First-principles data

crystal, symmetry, method, min. optical phonon freq. at Γ (imag. as negative) [cm-1], direction-averaged optical dielectric constant, isotropically averaged refractive index n(λ → ∞)
MgSiN2, Cm, PBEsol, 165.8, 4.635, 2.153